{"formula": "IrPd(11-20)", "sg": "R-3m", "case": "8.2 Å thick", "xc": "r2SCAN meta-GGA", "work function [eV]": 4.83}